- Sr<sub>4</sub>AuSb<sub>2</sub> in R-3m: r2SCAN+rVV10 formation enthalpy -1.04 eV/atom